Relaxed structures from a DFT study of the reaction O-H* + O-AlMe(OiPr)* → (O)2Al(OiPr)* + CH4 (later ligand exchange; following O-H* + AlMe2(OiPr) → O-AlMe(OiPr)* + CH4; the grafted Al is bonded to one O and one OH of the surface) on hydroxylated hexagonal La2O3(0001), with 10.0 OH per nm²

They can include metastable forms and reference structures, such as a clean host or a free molecule. Learned potentials proposed many of the starting structures, and made any amorphous part.

A slab (AlC4H21La36O61), relaxed in r2SCAN+rVV10 with the first 45 atoms held:
123
Lattice="11.7859 0 0 -5.893 10.2069 0 0 0 27.5" pbc="T T F"
O 1.963 1.134 6
O 5.891 1.134 6
O 9.82 1.134 6
O -0.001 4.536 6
O 3.927 4.536 6
O 7.856 4.536 6
O -1.966 7.938 6
O 1.963 7.938 6
O 5.891 7.938 6
La -0.001 2.267 6.603
La 3.928 2.267 6.603
La 7.856 2.267 6.603
La -1.965 5.67 6.603
La 1.963 5.67 6.603
La 5.892 5.67 6.603
La -3.93 9.072 6.603
La -0.001 9.072 6.603
La 3.928 9.072 6.603
O 3.926 0 8.106
O 7.855 0 8.106
O 11.784 0 8.106
O 1.962 3.402 8.106
O 5.891 3.402 8.106
O 9.82 3.402 8.106
O -0.002 6.805 8.106
O 3.926 6.805 8.106
O 7.855 6.805 8.106
La 1.96 1.131 9.585
La 5.888 1.131 9.585
La 9.817 1.131 9.585
La -0.005 4.533 9.585
La 3.924 4.533 9.585
La 7.853 4.533 9.585
La -1.969 7.936 9.585
La 1.96 7.936 9.585
La 5.888 7.936 9.585
O -0.004 2.265 10.241
O 3.924 2.265 10.241
O 7.853 2.265 10.241
O -1.968 5.668 10.241
O 1.96 5.668 10.241
O 5.889 5.668 10.241
O -3.933 9.07 10.241
O -0.004 9.07 10.241
O 3.924 9.07 10.241
O 5.891 1.039 12.012
O 9.886 1.17 12.037
O 5.889 7.95 11.962
O 1.89 1.166 12.052
O 4.001 4.561 12.095
O 7.788 4.58 12.098
O -1.947 7.893 12.136
O 1.916 7.89 12.145
O -0.002 4.559 12.239
La 3.923 2.209 12.678
La 7.866 2.223 12.682
La 2.058 5.623 12.729
La 5.889 5.801 12.75
La -0.017 9.067 12.661
La 3.973 9.102 12.739
La -0.008 2.25 12.798
La -2.052 5.624 12.755
La -3.99 9.094 12.767
O 5.895 2.748 14.227
O 2.57 3.194 14.334
O 9.271 3.237 14.289
O 4.048 7.206 14.284
O 5.83 9.901 14.265
O 3.638 0.189 14.447
O 8.131 0.194 14.414
O -4.08 7.281 14.36
H 5.902 3.642 14.667
O -0.006 8.689 15.013
O 1.706 5.801 15.086
O -1.72 5.861 15.135
O 5.904 5.165 15.21
O 0.033 2.383 15.334
La 5.934 0.782 15.749
La 9.814 1.336 15.761
La 2.049 1.38 15.795
La 3.723 4.635 15.827
La 5.832 7.864 15.793
La 2.078 7.956 15.806
La 8.092 4.634 15.852
La -2.067 8.018 15.933
La -0.011 4.65 16.171
O 4.274 2.329 16.742
O 7.567 2.319 16.734
O 4.013 9.349 16.858
O -4.19 9.43 16.893
O 3.916 6.549 17.218
O -1.891 3.693 17.333
O 7.886 6.655 17.282
O 0.072 6.88 17.255
O 1.897 3.602 17.362
O -1.145 9.69 17.572
H 7.785 2.132 17.657
H 4.233 2.341 17.703
O 1.512 9.669 17.669
H -4.121 9.001 17.751
H 9.634 3.112 18.055
H 3.882 6.881 18.119
H 0.034 7.238 18.146
H 0.625 9.558 18.065
H -1.778 10.136 18.139
H 7.931 6.511 18.232
H 2.051 3.616 18.309
Al 3.169 9.678 18.365
H 0.105 2.239 18.547
H 0.23 0.484 18.772
O 9.436 1.17 18.771
C 0 1.429 19.274
H 2.786 7.513 19.746
C 10.367 1.409 19.828
H -1.609 3.571 19.92
C 3.357 8.439 19.891
H 0.735 1.585 20.07
H 4.39 8.146 20.109
H 10.294 0.587 20.554
C 10.021 2.698 20.559
H 2.964 8.88 20.813
H 8.978 2.682 20.879
H -1.135 2.814 21.443

A slab (AlC4H21La36O61), relaxed in r2SCAN+rVV10 with the first 45 atoms held:
123
Lattice="11.7859 0 0 -5.893 10.2069 0 0 0 27.5" pbc="T T F"
O 1.963 1.134 6
O 5.891 1.134 6
O 9.82 1.134 6
O -0.001 4.536 6
O 3.927 4.536 6
O 7.856 4.536 6
O -1.966 7.938 6
O 1.963 7.938 6
O 5.891 7.938 6
La -0.001 2.267 6.603
La 3.928 2.267 6.603
La 7.856 2.267 6.603
La -1.965 5.67 6.603
La 1.963 5.67 6.603
La 5.892 5.67 6.603
La -3.93 9.072 6.603
La -0.001 9.072 6.603
La 3.928 9.072 6.603
O 3.926 0 8.106
O 7.855 0 8.106
O 11.784 0 8.106
O 1.962 3.402 8.106
O 5.891 3.402 8.106
O 9.82 3.402 8.106
O -0.002 6.805 8.106
O 3.926 6.805 8.106
O 7.855 6.805 8.106
La 1.96 1.131 9.585
La 5.888 1.131 9.585
La 9.817 1.131 9.585
La -0.005 4.533 9.585
La 3.924 4.533 9.585
La 7.853 4.533 9.585
La -1.969 7.936 9.585
La 1.96 7.936 9.585
La 5.888 7.936 9.585
O -0.004 2.265 10.241
O 3.924 2.265 10.241
O 7.853 2.265 10.241
O -1.968 5.668 10.241
O 1.96 5.668 10.241
O 5.889 5.668 10.241
O -3.933 9.07 10.241
O -0.004 9.07 10.241
O 3.924 9.07 10.241
O 5.893 1.039 12.012
O 9.887 1.173 12.038
O 5.887 7.951 11.961
O 1.89 1.163 12.051
O 3.996 4.563 12.097
O 7.785 4.578 12.097
O -1.943 7.889 12.132
O 1.92 7.893 12.146
O -0.002 4.559 12.24
La 3.922 2.209 12.673
La 7.866 2.223 12.684
La 2.055 5.624 12.732
La 5.888 5.802 12.748
La -0.017 9.066 12.661
La 3.976 9.107 12.741
La -0.007 2.25 12.801
La -2.054 5.625 12.753
La -3.987 9.088 12.764
O 5.885 2.748 14.225
O 2.552 3.188 14.324
O 9.258 3.243 14.297
O -4.078 7.247 14.347
O 4.046 7.229 14.289
O 5.872 9.899 14.261
O 3.646 0.174 14.434
O 8.137 0.208 14.426
H 5.895 3.642 14.662
O 0.009 8.687 15.013
O 1.715 5.794 15.099
O -1.704 5.866 15.131
O 5.886 5.162 15.204
O 0.008 2.382 15.341
La 5.932 0.783 15.745
La 2.029 1.361 15.763
La 9.786 1.358 15.796
La 3.717 4.613 15.836
La 8.084 4.659 15.832
La 5.836 7.866 15.79
La 2.091 7.956 15.813
La -2.051 8.018 15.933
La -0.009 4.65 16.181
O 4.25 2.302 16.734
O 7.539 2.354 16.737
O 4.035 9.346 16.87
O -4.162 9.426 16.881
O 3.933 6.539 17.207
O -1.907 3.716 17.334
O 7.88 6.663 17.274
O 0.083 6.883 17.262
O 1.882 3.573 17.367
O -1.125 9.679 17.575
H 7.748 2.138 17.655
H 4.192 2.313 17.694
H -4.12 9.012 17.748
O 1.533 9.709 17.659
H 9.561 3.216 18.09
H 3.892 6.866 18.109
H 0.033 7.255 18.147
H 0.65 9.585 18.061
H -1.775 10.129 18.119
H 0.247 1.588 18.235
H 7.911 6.535 18.227
H 2.016 3.563 18.318
Al 3.185 9.668 18.377
O 9.449 1.159 18.771
H 0.098 0.089 19.177
C 0.038 1.18 19.229
H 2.689 7.438 19.597
C 10.439 1.616 19.684
H -1.365 2.716 19.675
C 3.244 8.351 19.85
H 0.812 1.54 19.913
H 4.247 8.039 20.163
H 2.754 8.749 20.744
C 10.149 1.175 21.112
H 10.297 0.102 21.231
H 9.117 1.413 21.378
H -0.974 1.692 21.809

A slab (AlC4H21La36O61), relaxed in r2SCAN+rVV10 with the first 45 atoms held:
123
Lattice="11.7859 0 0 -5.893 10.2069 0 0 0 27.5" pbc="T T F"
O 1.963 1.134 6
O 5.891 1.134 6
O 9.82 1.134 6
O -0.001 4.536 6
O 3.927 4.536 6
O 7.856 4.536 6
O -1.966 7.938 6
O 1.963 7.938 6
O 5.891 7.938 6
La -0.001 2.267 6.603
La 3.928 2.267 6.603
La 7.856 2.267 6.603
La -1.965 5.67 6.603
La 1.963 5.67 6.603
La 5.892 5.67 6.603
La -3.93 9.072 6.603
La -0.001 9.072 6.603
La 3.928 9.072 6.603
O 3.926 0 8.106
O 7.855 0 8.106
O 11.784 0 8.106
O 1.962 3.402 8.106
O 5.891 3.402 8.106
O 9.82 3.402 8.106
O -0.002 6.805 8.106
O 3.926 6.805 8.106
O 7.855 6.805 8.106
La 1.96 1.131 9.585
La 5.888 1.131 9.585
La 9.817 1.131 9.585
La -0.005 4.533 9.585
La 3.924 4.533 9.585
La 7.853 4.533 9.585
La -1.969 7.936 9.585
La 1.96 7.936 9.585
La 5.888 7.936 9.585
O -0.004 2.265 10.241
O 3.924 2.265 10.241
O 7.853 2.265 10.241
O -1.968 5.668 10.241
O 1.96 5.668 10.241
O 5.889 5.668 10.241
O -3.933 9.07 10.241
O -0.004 9.07 10.241
O 3.924 9.07 10.241
O 5.891 1.039 12.011
O 9.887 1.169 12.035
O 5.89 7.951 11.962
O 1.889 1.165 12.052
O 4 4.561 12.093
O 7.787 4.58 12.098
O -1.947 7.892 12.135
O 1.917 7.891 12.145
O -0.002 4.559 12.237
La 3.923 2.208 12.678
La 7.867 2.223 12.682
La 2.058 5.622 12.729
La -0.017 9.067 12.661
La 3.973 9.103 12.74
La -0.009 2.251 12.798
La -2.052 5.624 12.753
La 5.887 5.802 12.75
La -3.989 9.094 12.768
O 5.895 2.748 14.226
O 2.567 3.194 14.333
O 9.275 3.235 14.286
O 4.05 7.208 14.285
O 5.833 9.9 14.269
O 3.639 0.19 14.443
O 8.133 0.195 14.413
O -4.081 7.279 14.362
H 5.901 3.641 14.666
O -0.005 8.69 15.012
O 1.707 5.802 15.086
O -1.716 5.861 15.131
O 5.902 5.163 15.208
O 0.032 2.382 15.335
La 5.931 0.783 15.749
La 9.811 1.338 15.764
La 2.046 1.377 15.793
La 3.722 4.633 15.828
La 8.092 4.636 15.847
La 5.831 7.866 15.794
La 2.079 7.958 15.806
La -2.065 8.016 15.932
La -0.009 4.65 16.17
O 4.271 2.327 16.741
O 7.563 2.325 16.731
O -4.186 9.428 16.894
O 4.013 9.35 16.861
O 3.916 6.548 17.219
O -1.894 3.695 17.327
O 7.894 6.652 17.282
O 0.073 6.881 17.254
O 1.894 3.596 17.362
O -1.144 9.69 17.572
H 7.779 2.138 17.655
H 4.226 2.339 17.702
H -4.115 8.986 17.746
O 1.511 9.671 17.667
H 9.629 3.114 18.049
H 3.881 6.879 18.121
H 0.033 7.241 18.144
H 0.623 9.56 18.062
H -1.778 10.133 18.14
H 7.945 6.496 18.23
H 2.053 3.612 18.309
Al 3.167 9.683 18.366
H 0.109 2.218 18.565
H 0.213 0.468 18.824
O 9.428 1.178 18.767
C -0.016 1.423 19.306
C 10.343 1.427 19.836
H 2.786 7.521 19.752
H -1.604 3.593 19.897
C 3.351 8.45 19.896
H 0.707 1.586 20.11
H 4.384 8.162 20.125
C 9.998 2.73 20.541
H 10.248 0.617 20.574
H 8.948 2.732 20.838
H 2.95 8.893 20.815
H -1.178 2.848 21.439

A slab (AlC4H21La36O61), relaxed in r2SCAN+rVV10 with the first 45 atoms held:
123
Lattice="11.7859 0 0 -5.893 10.2069 0 0 0 27.5" pbc="T T F"
O 1.963 1.134 6
O 5.892 1.134 6
O 9.82 1.134 6
O -0.001 4.536 6
O 3.927 4.536 6
O 7.856 4.536 6
O -1.966 7.938 6
O 1.963 7.938 6
O 5.892 7.938 6
La -0.001 2.267 6.603
La 3.928 2.267 6.603
La 7.856 2.267 6.603
La -1.965 5.67 6.603
La 1.963 5.67 6.603
La 5.892 5.67 6.603
La -3.93 9.072 6.603
La -0.001 9.072 6.603
La 3.928 9.072 6.603
O 3.926 0 8.106
O 7.855 0 8.106
O 11.784 0 8.106
O 1.962 3.402 8.106
O 5.891 3.402 8.106
O 9.82 3.402 8.106
O -0.002 6.805 8.106
O 3.926 6.805 8.106
O 7.855 6.805 8.106
La 1.96 1.131 9.585
La 5.888 1.131 9.585
La 9.817 1.131 9.585
La -0.005 4.533 9.585
La 3.924 4.533 9.585
La 7.853 4.533 9.585
La -1.969 7.936 9.585
La 1.96 7.936 9.585
La 5.888 7.936 9.585
O -0.004 2.265 10.241
O 3.924 2.265 10.241
O 7.853 2.265 10.241
O -1.968 5.668 10.241
O 1.96 5.668 10.241
O 5.889 5.668 10.241
O -3.933 9.07 10.241
O -0.004 9.07 10.241
O 3.924 9.07 10.241
O 5.891 1.04 12.009
O 9.887 1.17 12.037
O 5.889 7.951 11.961
O 1.889 1.166 12.052
O 4.001 4.561 12.093
O 7.788 4.58 12.097
O -1.947 7.893 12.135
O 1.917 7.89 12.145
O -0.002 4.561 12.238
La 3.924 2.208 12.677
La 7.866 2.222 12.682
La 2.06 5.622 12.73
La -0.016 9.067 12.661
La 3.972 9.102 12.739
La -0.008 2.253 12.796
La -2.054 5.624 12.755
La 5.889 5.802 12.751
La -3.989 9.093 12.767
O 5.894 2.743 14.227
O 2.571 3.194 14.333
O 9.267 3.235 14.29
O 4.048 7.206 14.283
O 5.831 9.898 14.271
O 3.64 0.187 14.442
O 8.13 0.195 14.41
O -4.083 7.278 14.358
H 5.901 3.637 14.666
O -0.005 8.687 15.013
O 1.706 5.797 15.089
O -1.72 5.859 15.134
O 5.903 5.159 15.209
O 0.031 2.384 15.328
La 5.932 0.78 15.75
La 9.812 1.335 15.759
La 2.046 1.376 15.788
La 3.723 4.63 15.831
La 5.83 7.867 15.793
La 2.077 7.953 15.807
La 8.091 4.632 15.854
La -2.066 8.015 15.932
La -0.012 4.648 16.172
O 4.272 2.324 16.742
O 7.566 2.316 16.735
O -4.186 9.43 16.892
O 4.012 9.351 16.861
O 3.916 6.548 17.218
O -1.891 3.69 17.334
O 7.89 6.655 17.28
O 0.068 6.878 17.256
O 1.892 3.589 17.361
O -1.146 9.688 17.572
H 7.784 2.123 17.657
H 4.222 2.332 17.703
H -4.117 8.994 17.747
O 1.511 9.663 17.67
H 9.632 3.107 18.055
H 3.881 6.879 18.12
H 0.031 7.242 18.144
H 0.624 9.555 18.067
H -1.783 10.131 18.137
H 7.94 6.511 18.23
H 2.044 3.601 18.309
Al 3.167 9.677 18.368
H 0.083 2.266 18.614
O 9.424 1.17 18.777
H 0.22 0.516 18.85
C -0.032 1.459 19.343
H 2.801 7.506 19.745
C 10.322 1.424 19.859
H -1.693 3.583 19.933
C 3.356 8.44 19.895
H 4.39 8.163 20.13
H 0.68 1.625 20.157
H 10.237 0.604 20.587
C 9.938 2.711 20.573
H 2.944 8.877 20.813
H 8.888 2.678 20.869
H -1.242 2.844 21.472

A slab (AlC4H21La36O61), relaxed in r2SCAN+rVV10 with the first 45 atoms held:
123
Lattice="11.7859 0 0 -5.893 10.2069 0 0 0 30" pbc="T T F"
O 1.963 1.134 6
O 5.891 1.134 6
O 9.82 1.134 6
O -0.001 4.536 6
O 3.927 4.536 6
O 7.856 4.536 6
O -1.966 7.938 6
O 1.963 7.938 6
O 5.891 7.938 6
La -0.001 2.267 6.603
La 3.928 2.267 6.603
La 7.856 2.267 6.603
La -1.965 5.67 6.603
La 1.963 5.67 6.603
La 5.892 5.67 6.603
La -3.93 9.072 6.603
La -0.001 9.072 6.603
La 3.928 9.072 6.603
O 3.926 0 8.106
O 7.855 0 8.106
O 11.784 0 8.106
O 1.962 3.402 8.106
O 5.891 3.402 8.106
O 9.82 3.402 8.106
O -0.002 6.805 8.106
O 3.926 6.805 8.106
O 7.855 6.805 8.106
La 1.96 1.131 9.585
La 5.888 1.131 9.585
La 9.817 1.131 9.585
La -0.005 4.533 9.585
La 3.924 4.533 9.585
La 7.853 4.533 9.585
La -1.969 7.936 9.585
La 1.96 7.936 9.585
La 5.888 7.936 9.585
O -0.004 2.265 10.241
O 3.924 2.265 10.241
O 7.853 2.265 10.241
O -1.968 5.668 10.241
O 1.96 5.668 10.241
O 5.889 5.668 10.241
O -3.933 9.07 10.241
O -0.004 9.07 10.241
O 3.924 9.07 10.241
O 5.892 1.039 12.01
O 9.886 1.17 12.037
O 5.889 7.951 11.962
O 1.889 1.167 12.051
O 4.001 4.561 12.093
O 7.788 4.58 12.098
O -1.947 7.892 12.135
O 1.917 7.89 12.145
O -0.003 4.56 12.24
La 3.924 2.208 12.677
La 7.867 2.223 12.683
La 2.058 5.621 12.729
La -0.016 9.067 12.661
La 3.972 9.103 12.739
La -0.008 2.251 12.798
La -2.053 5.625 12.756
La 5.889 5.802 12.751
La -3.989 9.094 12.767
O 5.895 2.745 14.228
O 2.569 3.195 14.331
O 9.267 3.234 14.293
O 4.048 7.205 14.283
O 5.832 9.904 14.266
O 3.64 0.19 14.444
O 8.131 0.194 14.413
O -4.082 7.281 14.358
H 5.902 3.639 14.666
O -0.007 8.688 15.012
O 1.704 5.8 15.087
O -1.722 5.86 15.136
O 5.905 5.162 15.209
O 0.031 2.385 15.333
La 5.931 0.781 15.75
La 9.812 1.335 15.763
La 2.047 1.381 15.79
La 3.723 4.633 15.828
La 5.831 7.865 15.792
La 2.077 7.956 15.805
La 8.091 4.632 15.856
La -2.067 8.018 15.933
La -0.013 4.651 16.174
O 4.273 2.328 16.742
O 7.566 2.318 16.738
O 4.012 9.345 16.857
O -4.187 9.433 16.891
O 3.918 6.546 17.219
O -1.89 3.691 17.339
O 7.883 6.659 17.277
O 0.067 6.881 17.256
O 1.896 3.598 17.36
O -1.145 9.69 17.573
H 7.781 2.126 17.661
H 4.227 2.34 17.703
H -4.122 9.003 17.75
O 1.513 9.667 17.67
H 9.635 3.111 18.063
H 3.882 6.878 18.12
H 0.03 7.243 18.145
H 0.627 9.558 18.068
H -1.783 10.135 18.136
H 7.919 6.532 18.229
H 2.049 3.609 18.308
Al 3.17 9.672 18.365
H 0.103 2.246 18.554
H 0.236 0.49 18.758
O 9.443 1.161 18.775
C 0.005 1.427 19.273
H 2.783 7.505 19.742
C 10.376 1.392 19.833
H -1.629 3.549 19.947
C 3.354 8.431 19.89
H 0.742 1.576 20.067
H 4.385 8.136 20.115
H 10.31 0.561 20.55
C 10.023 2.669 20.58
H 2.957 8.872 20.811
H 8.985 2.634 20.915
H -1.122 2.786 21.457

A slab (AlC3H17La36O61), relaxed in r2SCAN+rVV10 with the first 45 atoms held:
118
Lattice="11.7859 0 0 -5.893 10.2069 0 0 0 30" pbc="T T F"
O 1.963 1.134 6
O 5.891 1.134 6
O 9.82 1.134 6
O -0.001 4.536 6
O 3.927 4.536 6
O 7.856 4.536 6
O -1.966 7.938 6
O 1.963 7.938 6
O 5.891 7.938 6
La -0.001 2.267 6.603
La 3.928 2.267 6.603
La 7.856 2.267 6.603
La -1.965 5.67 6.603
La 1.963 5.67 6.603
La 5.892 5.67 6.603
La -3.93 9.072 6.603
La -0.001 9.072 6.603
La 3.928 9.072 6.603
O 3.926 0 8.106
O 7.855 0 8.106
O 11.784 0 8.106
O 1.962 3.402 8.106
O 5.891 3.402 8.106
O 9.82 3.402 8.106
O -0.002 6.805 8.106
O 3.926 6.805 8.106
O 7.855 6.805 8.106
La 1.96 1.131 9.585
La 5.888 1.131 9.585
La 9.817 1.131 9.585
La -0.005 4.533 9.585
La 3.924 4.533 9.585
La 7.853 4.533 9.585
La -1.969 7.936 9.585
La 1.96 7.936 9.585
La 5.888 7.936 9.585
O -0.004 2.265 10.241
O 3.924 2.265 10.241
O 7.853 2.265 10.241
O -1.968 5.668 10.241
O 1.96 5.668 10.241
O 5.889 5.668 10.241
O -3.933 9.07 10.241
O -0.004 9.07 10.241
O 3.924 9.07 10.241
O 5.879 1.044 12.015
O 4.002 4.573 12.046
O 5.917 7.935 11.965
O 9.896 1.145 12.063
O 1.887 1.198 12.051
O 7.812 4.574 12.085
O 1.89 7.855 12.1
O -1.957 7.906 12.156
O -0.021 4.588 12.287
La 3.932 2.244 12.687
La 7.861 2.209 12.655
La -0.007 2.29 12.743
La 5.88 5.767 12.734
La 3.922 9.021 12.712
La -3.978 9.123 12.739
La 0.012 9.069 12.688
La -2.081 5.639 12.817
La 2.08 5.632 12.788
O 5.975 2.808 14.214
O 4.056 7.026 14.197
O 8.024 0.044 14.255
O 9.258 3.184 14.313
O 5.619 9.788 14.315
O 3.635 0.359 14.404
O 2.717 3.349 14.391
O -4.035 7.419 14.375
H 5.905 3.703 14.661
O -0.153 8.681 15.071
O 0.197 2.376 15.234
O -1.859 5.733 15.243
O 1.63 5.902 15.168
O 5.982 5.172 15.255
La 9.953 1.172 15.479
La 5.883 0.832 15.682
La 5.882 7.783 15.718
La 2.207 1.485 15.888
La 3.728 4.818 15.875
La 8.077 4.298 16.035
La -2.176 7.926 16.003
La 1.904 8.043 16.002
La -0.042 4.591 16.181
O 4.466 2.57 16.74
O 7.761 1.844 16.789
O -4.413 9.477 16.821
O 3.512 9.745 17.055
O 3.921 6.82 17.235
O 7.82 6.54 17.251
O -0.078 6.863 17.316
O -1.777 3.448 17.39
O 1.924 3.634 17.39
O -1.563 9.929 17.462
H 4.468 2.463 17.697
H -4.279 9.296 17.757
Al 8.254 0.564 17.923
O 1.016 9.617 17.868
H 3.928 7.395 18.007
H 0.046 9.667 18.023
H 9.687 2.947 18.154
H 7.733 6.546 18.209
H -0.038 7.135 18.238
H 3.898 0.042 18.257
H 2.056 3.67 18.341
H 11.269 0.218 18.822
O 8.864 1.324 19.359
H -0.328 1.889 19.383
C 11.213 0.872 19.699
H 3.593 8.939 19.86
C 9.802 0.821 20.282
H 0.169 0.547 20.434
C 3.546 9.615 20.721
H 2.531 9.589 21.121
H 9.772 1.474 21.168
H 4.233 9.244 21.486

A slab (AlC3H17La36O61), relaxed in r2SCAN+rVV10 with the first 45 atoms held:
118
Lattice="11.7859 0 0 -5.893 10.2069 0 0 0 30" pbc="T T F"
O 1.963 1.134 6
O 5.891 1.134 6
O 9.82 1.134 6
O -0.001 4.536 6
O 3.927 4.536 6
O 7.856 4.536 6
O -1.966 7.938 6
O 1.963 7.938 6
O 5.891 7.938 6
La -0.001 2.267 6.603
La 3.928 2.267 6.603
La 7.856 2.267 6.603
La -1.965 5.67 6.603
La 1.963 5.67 6.603
La 5.892 5.67 6.603
La -3.93 9.072 6.603
La -0.001 9.072 6.603
La 3.928 9.072 6.603
O 3.926 0 8.106
O 7.855 0 8.106
O 11.784 0 8.106
O 1.962 3.402 8.106
O 5.891 3.402 8.106
O 9.82 3.402 8.106
O -0.002 6.805 8.106
O 3.926 6.805 8.106
O 7.855 6.805 8.106
La 1.96 1.131 9.585
La 5.888 1.131 9.585
La 9.817 1.131 9.585
La -0.005 4.533 9.585
La 3.924 4.533 9.585
La 7.853 4.533 9.585
La -1.969 7.936 9.585
La 1.96 7.936 9.585
La 5.888 7.936 9.585
O -0.004 2.265 10.241
O 3.924 2.265 10.241
O 7.853 2.265 10.241
O -1.968 5.668 10.241
O 1.96 5.668 10.241
O 5.889 5.668 10.241
O -3.933 9.07 10.241
O -0.004 9.07 10.241
O 3.924 9.07 10.241
O 5.879 1.044 12.017
O 4.001 4.572 12.043
O 5.918 7.934 11.966
O 9.896 1.144 12.062
O 1.885 1.198 12.051
O 7.813 4.574 12.087
O 1.89 7.855 12.1
O -1.957 7.908 12.154
O -0.021 4.588 12.289
La 3.93 2.245 12.687
La 7.862 2.209 12.655
La -0.009 2.289 12.744
La 5.878 5.766 12.733
La 3.921 9.02 12.713
La -3.978 9.123 12.738
La 0.014 9.068 12.687
La -2.081 5.641 12.816
La 2.082 5.631 12.789
O 5.977 2.813 14.211
O 4.054 7.021 14.193
O 8.023 0.041 14.259
O 9.262 3.18 14.313
O 5.614 9.784 14.319
O 3.636 0.367 14.407
O 2.719 3.357 14.392
O -4.03 7.421 14.376
H 5.901 3.705 14.66
O -0.158 8.681 15.069
O 0.201 2.374 15.234
O -1.859 5.733 15.24
O 1.627 5.907 15.17
O 5.981 5.177 15.257
La 9.954 1.172 15.486
La 5.879 0.835 15.674
La 5.883 7.782 15.715
La 2.212 1.487 15.895
La 3.726 4.827 15.878
La 8.075 4.298 16.03
La -2.176 7.923 16.004
La 1.899 8.049 16.003
La -0.042 4.589 16.177
O 4.469 2.577 16.737
O 7.753 1.849 16.785
O -4.422 9.48 16.822
O 3.503 9.751 17.065
O 3.92 6.833 17.233
O 7.825 6.538 17.251
O -0.087 6.863 17.316
O -1.778 3.441 17.384
O 1.923 3.641 17.393
O -1.577 9.941 17.456
H 4.475 2.46 17.692
H -4.272 9.294 17.755
Al 8.24 0.572 17.925
O 1.003 9.624 17.866
H 3.927 7.428 17.99
H 0.033 9.674 18.015
H 9.677 2.946 18.149
H 7.741 6.529 18.209
H -0.048 7.133 18.238
H 3.907 0.044 18.267
H 2.055 3.676 18.344
H 11.261 0.272 18.841
O 8.836 1.342 19.361
H -0.365 1.945 19.406
C 11.188 0.923 19.718
H 3.597 8.965 19.865
C 9.774 0.852 20.291
H 0.143 0.608 20.459
C 3.535 9.64 20.726
H 2.518 9.601 21.119
H 9.728 1.503 21.177
H 4.221 9.277 21.496

A slab (AlC3H17La36O61), relaxed in r2SCAN+rVV10 with the first 45 atoms held:
118
Lattice="11.7859 0 0 -5.893 10.2069 0 0 0 30" pbc="T T F"
O 1.963 1.134 6
O 5.891 1.134 6
O 9.82 1.134 6
O -0.001 4.536 6
O 3.927 4.536 6
O 7.856 4.536 6
O -1.966 7.938 6
O 1.963 7.938 6
O 5.891 7.938 6
La -0.001 2.267 6.603
La 3.928 2.267 6.603
La 7.856 2.267 6.603
La -1.965 5.67 6.603
La 1.963 5.67 6.603
La 5.892 5.67 6.603
La -3.93 9.072 6.603
La -0.001 9.072 6.603
La 3.928 9.072 6.603
O 3.926 0 8.106
O 7.855 0 8.106
O 11.784 0 8.106
O 1.962 3.402 8.106
O 5.891 3.402 8.106
O 9.82 3.402 8.106
O -0.002 6.805 8.106
O 3.926 6.805 8.106
O 7.855 6.805 8.106
La 1.96 1.131 9.585
La 5.888 1.131 9.585
La 9.817 1.131 9.585
La -0.005 4.533 9.585
La 3.924 4.533 9.585
La 7.853 4.533 9.585
La -1.969 7.936 9.585
La 1.96 7.936 9.585
La 5.888 7.936 9.585
O -0.004 2.265 10.241
O 3.924 2.265 10.241
O 7.853 2.265 10.241
O -1.968 5.668 10.241
O 1.96 5.668 10.241
O 5.889 5.668 10.241
O -3.933 9.07 10.241
O -0.004 9.07 10.241
O 3.924 9.07 10.241
O 5.879 1.044 12.018
O 4.002 4.572 12.043
O 5.919 7.934 11.965
O 9.895 1.144 12.061
O 1.886 1.198 12.052
O 7.814 4.572 12.086
O 1.889 7.855 12.1
O -1.958 7.908 12.154
O -0.021 4.588 12.29
La 3.931 2.246 12.688
La 7.862 2.209 12.655
La -0.01 2.289 12.743
La 5.878 5.766 12.734
La 3.921 9.018 12.712
La -3.978 9.123 12.738
La 0.011 9.068 12.687
La -2.082 5.641 12.816
La 2.083 5.631 12.789
O 5.977 2.812 14.214
O 4.056 7.017 14.187
O 8.025 0.039 14.262
O 9.261 3.176 14.317
O 5.612 9.783 14.319
O 3.636 0.367 14.405
O 2.719 3.357 14.394
O -4.032 7.42 14.374
H 5.902 3.705 14.662
O -0.16 8.681 15.069
O 0.2 2.372 15.233
O -1.861 5.73 15.242
O 1.627 5.906 15.169
O 5.981 5.174 15.259
La 9.955 1.168 15.486
La 5.878 0.834 15.679
La 5.883 7.781 15.715
La 2.211 1.488 15.892
La 3.726 4.827 15.881
La 8.075 4.294 16.035
La -2.178 7.922 16.006
La 1.897 8.046 16
La -0.042 4.588 16.174
O 4.466 2.576 16.739
O 7.754 1.844 16.792
O -4.419 9.479 16.819
O 3.508 9.742 17.066
O 3.92 6.835 17.233
O 7.823 6.536 17.251
O -0.088 6.862 17.314
O -1.776 3.442 17.386
O 1.923 3.639 17.391
O -1.57 9.937 17.456
H 4.463 2.47 17.695
H -4.284 9.3 17.756
Al 8.244 0.563 17.923
O 1.008 9.615 17.868
H 3.923 7.457 17.969
H 0.037 9.667 18.017
H 9.7 2.947 18.158
H 7.735 6.535 18.208
H -0.044 7.127 18.237
H 3.905 0.044 18.261
H 2.046 3.668 18.344
H 11.32 0.462 18.715
O 8.863 1.302 19.365
H -0.36 2.01 19.579
C 11.225 0.941 19.693
C 9.814 0.735 20.239
H 3.75 9.855 20.33
H 0.189 0.516 20.368
C 9.653 1.36 21.616
H 9.828 2.437 21.551
H 8.639 1.203 21.985
H 10.357 0.933 22.333
